hybrid DFT (HSE06) run on rhombohedral Ba2NiP (space group R3m, rhombohedral) finished: theoretical energy gap = 0.00 eV
HSE12 run on (110) tetragonal RuIr4 surface (space group I4/m, tetragonal), film thickness 17.1 Å finished: theoretical energy gap = 0.00 eV
hybrid DFT (HSE06) run on monoclinic ordered Si0.375Ge0.625 (space group Cm, monoclinic) finished: theoretical energy gap = 0.85 eV
hybrid DFT (HSE06) run on (10-10) hexagonal Mg3Y3Au2Cu surface (space group P-62m, hexagonal), film thickness 13.0 Å finished: theoretical energy gap = 0.00 eV
HSE06+D3 run on triclinic ScAsS4 (space group P-1, triclinic) finished: theoretical energy gap = 2.32 eV
hybrid DFT (HSE06) run on (001) cubic NaRhF6 surface (space group Fm-3m, cubic), film thickness 8.3 Å finished: theoretical energy gap = 2.00 eV
hybrid DFT (HSE06) run on orthorhombic ZrHf3TaCo (space group Imm2, orthorhombic) finished: theoretical energy gap = 0.00 eV
hybrid DFT (HSE06) run on (010) orthorhombic Ag2SnSe2Te surface (space group Cmc2_1, orthorhombic), film thickness 7.5 Å finished: theoretical energy gap = 1.52 eV
HSEsol run on tetragonal MnCoS2 (space group P-4m2, tetragonal) finished: theoretical energy gap = 0.00 eV
hybrid DFT (HSE06) run on Ti4Ni2P3 (space group Amm2), (010) surface, 21.4 Å film finished: theoretical energy gap = 0.00 eV
DFT (PBEsol) run on (110) tetragonal RbAlO2 surface (space group I-42d, tetragonal), film thickness 11.9 Å finished: theoretical energy gap = 3.00 eV
hybrid DFT (HSE06) run on (010) orthorhombic ScHf3Pt2 surface (space group Pmc2_1, orthorhombic), film thickness 8.1 Å finished: theoretical energy gap = 0.00 eV